| crystal | system | functional | remark | result |
|---|---|---|---|---|
| elementary step HCOOH* → HCO* + OH* over Rh(211) at a (Cp) precoverage of 1.7 per nm² | surface cell area 1.78 nm² | harmonic transition-state theory on r2SCAN+rVV10//rev-vdW-DF2 | the same calculation in rev-vdW-DF2 missed its lab check on clean surfaces' barriers; the search may have missed a lower arrangement of the layer; the slab's lower magnetic state isn't used | log10 of the forward rate constant in s⁻¹ (200 °C) 6.4; log10 of the forward rate constant in s⁻¹ (300 °C) 7.4; log10 of the forward rate constant in s⁻¹ (400 °C) 8.1; log10 of the backward rate constant in s⁻¹ (300 °C, per site at unit coverages) 1.2 |
| tetragonal (P42/nmc) HfO2:Sc with Sc at a cation-site fraction of 6.25% and compensating V_O at an O-site fraction of 1.56% | epitaxial constraint: polar phase (111), biaxial strain +3%, orientation of lowest energy for this phase, 1 SQS, Hf30Sc2O63 | DFT (LDA) | the same calculation in r2SCAN+rVV10 missed its lab check; the tetragonal cell is distorted, and is tetragonal only on average | energy relative to the polar Pca21 film -1.2 meV per formula unit |
| gas-phase oxidative addition RhCp(CO) + SiHCl3 → RhH(SiCl3)Cp(CO) | - | collision theory for hard spheres 5 Å across | not checked against measurements; no saddle was found, and the real rate may be far lower; may be far slower at low pressure; a second search found a slower path, over a saddle | log10 of an upper bound on the rate constant in cm³ molecule⁻¹ s⁻¹ (100 °C, high-pressure limit) -9.6; log10 of an upper bound on the rate constant in cm³ molecule⁻¹ s⁻¹ (200 °C, high-pressure limit) -9.6; log10 of an upper bound on the rate constant in cm³ molecule⁻¹ s⁻¹ (300 °C, high-pressure limit) -9.5; log10 of an upper bound on the rate constant in cm³ molecule⁻¹ s⁻¹ (400 °C, high-pressure limit) -9.5 |
| Si0.5Ge0.5(100)-(2×1), with one H on each dimer atom | etch step (*Si)Si(OH)3 + H2O(g) → *SiH + Si(OH)4(g) (H2O breaking the last Si-Si back bond; once the site has reacted with 2 H2O), at the Si that starts bonded to O at 1.63, O at 1.64, O at 1.64 and Si at 2.35 Å, whose 2.35 Å bond breaks, 1.22 nm² cell | r2SCAN+rVV10 | one random arrangement of the alloy | Si-O distance at the transition state (a bond that the reaction forms) 1.83 Å; Si-H distance at the transition state (a bond that the reaction forms) 2.96 Å; O-H distance at the transition state (a bond that the reaction breaks) 1.00 Å; Si-Si distance at the transition state (a bond that the reaction breaks) 3.01 Å |